When InLiPdBa (R3m, rhombohedral) is calculated with r2SCAN+SOC, the N(E) within ~0.2 eV of E_F is 0.803 states/eV per atom and the ⟨v_F⟩ is 3.710 10⁵ m/s. When GaIrMn (I4mm, tetragonal) (constrained to the MnCoGa lattice) is calculated with DFT-r2SCAN, the N(E) within ~0.2 eV of E_F is 0.759 states/eV per atom, the ⟨v_F⟩ is 3.248 10⁵ m/s, the spin polarisation near the Fermi level is -46.00 % and the maximum site-projected spin moment is 3.696 Bohr magnetons. We ran HSEsol on Ru3NbSi2 (P4/mmm, tetragonal) and found that its N(E) within ~0.2 eV of E_F is 0.413 states/eV per atom. We ran HISS on CuRh2 (I4/mmm, tetragonal) (constrained to the Au2Cu lattice) and found that its N(E) within ~0.2 eV of E_F is 0.620 states/eV per atom and its ⟨v_F⟩ is 5.484 10⁵ m/s. When Y2RuSi (P4/mmm) (on the lattice of Y2RuAl) is calculated with DFT-r2SCAN, the N(E) within ~0.2 eV of E_F is 0.457 states/eV per atom, the ⟨v_F⟩ is 5.750 10⁵ m/s, the Drude ħω_p (rms average over x, y and z) is 4.807 eV, the in-plane Drude plasma frequency is 4.457 eV, the ω_p ∥ c is 5.441 eV and the product of resistivity and electron mean free path, averaged over directions is 14.33 10⁻¹⁶ Ω m². We ran HISS on TiAgZnCd (P4mm) (on the lattice of TiAgZnIn) and found that its N(E) within ~0.2 eV of E_F is 0.506 states/eV per atom and its ⟨v_F⟩ is 5.395 10⁵ m/s. We ran WC on GeSi5C2 (Amm2, orthorhombic) and found that its N(E) within ~0.2 eV of E_F is 0.102 states/eV per atom. When Lu3MgO (Pm-3m, cubic) is calculated with DFT-r2SCAN, the N(E) within ~0.2 eV of E_F is 0.472 states/eV per atom, the Drude ħω_p (rms average over x, y and z) is 3.415 eV and the product of resistivity and electron mean free path, averaged over directions is 18.80 10⁻¹⁶ Ω m². When GaAuNi2 (P4/mmm, tetragonal) is calculated with OFR2 (remark: doubtful: the average over energy may be far from the value at the Fermi level itself, and can even change the other way), the N(E) within ~0.2 eV of E_F is 0.501 states/eV per atom. When Ti4CN3 (Pmmm, orthorhombic) (constrained to the Zr4CN3 lattice) is calculated with DFT-r2SCAN, the N(E) within ~0.2 eV of E_F is 0.546 states/eV per atom. We ran DFT-PBEsol on Ru2AlSi2 (P-3m1) (on the lattice of Co2AlSi2) and found that its N(E) within ~0.2 eV of E_F is 0.465 states/eV per atom. When Pt2Ti2Sr (I4/mmm, tetragonal) (constrained to the SrZr2Pt2 lattice) is calculated with DFT-r2SCAN, the N(E) within ~0.2 eV of E_F is 0.756 states/eV per atom, the Drude ħω_p (rms average over x, y and z) is 3.148 eV, the in-plane Drude plasma frequency is 3.426 eV, the ω_p ∥ c is 2.500 eV, the product of resistivity and electron mean free path, averaged over directions is 17.95 10⁻¹⁶ Ω m² and the in-plane ρ_0 × λ (⊥ c) is 15.73 10⁻¹⁶ Ω m². We ran DFT-PBEsol on Ga3Ag2Ba (P6/mmm, hexagonal) (constrained to the BaAg2Sn3 lattice) and found that its N(E) within ~0.2 eV of E_F is 0.516 states/eV per atom, its Drude ħω_p (rms average over x, y and z) is 5.686 eV, its in-plane Drude plasma frequency is 5.388 eV, its ω_p ∥ c is 6.240 eV, its product of resistivity and electron mean free path, averaged over directions is 12.52 10⁻¹⁶ Ω m² and its in-plane ρ_0 × λ (⊥ c) is 13.63 10⁻¹⁶ Ω m². When Al3Ga2P2N3 (R3m, rhombohedral) is calculated with DFT-HSE06, the N(E) within ~0.2 eV of E_F is 0.031 states/eV per atom. When Cr3Ta4 (P6/mmm, hexagonal) (+3.6% axial strain in the [0001] direction) is calculated with BEEF-vdW, the N(E) within ~0.2 eV of E_F is 0.865 states/eV per atom, the strain energy is 18.90 meV atom⁻¹ and the uniaxial stress (+ tensile, − compressive) is 10.53 GPa. We ran HSEsol on Nb6AlSn (Pm-3) and found that its N(E) within ~0.2 eV of E_F is 1.006 states/eV per atom. We ran rev-vdW-DF2 on CoNi2AgAl4 (P4/mmm) and found that its N(E) within ~0.2 eV of E_F is 0.528 states/eV per atom. When InNdOSe2 (P4/nmm, tetragonal) is calculated with DFT-PBEsol, the N(E) within ~0.2 eV of E_F is 1.308 states/eV per atom, the spin polarisation near the Fermi level is 90.53 % and the maximum site-projected spin moment is 2.834 Bohr magnetons. We ran DFT (LDA) on MnP-type WP (Pnma) (+1% uniaxial strain along [100]) and found that its N(E) within ~0.2 eV of E_F is 0.423 states/eV per atom. We ran DFT-PBEsol on W2B (I4/mcm, tetragonal) (+1.5% axial strain in the [100] direction) and found that its N(E) within ~0.2 eV of E_F is 0.584 states/eV per atom, its strain energy is 3.711 meV atom⁻¹ and its uniaxial stress (+ tensile, − compressive) is 6.438 GPa. When Au3Zr (P63/mmc, hexagonal) is calculated with r2SCAN-L, the N(E) within ~0.2 eV of E_F is 0.688 states/eV per atom. We ran DFT (LDA) on HfAuIn (Cmcm) and found that its N(E) within ~0.2 eV of E_F is 0.420 states/eV per atom. We ran vdW-DF3-opt2 on Nb2Si (P63/mmc) (on the lattice of Hf2Si) and found that its N(E) within ~0.2 eV of E_F is 0.947 states/eV per atom. We ran HSE03+SOC on AlGa2Ta (I-4m2, tetragonal) and found that its N(E) within ~0.2 eV of E_F is 0.098 states/eV per atom.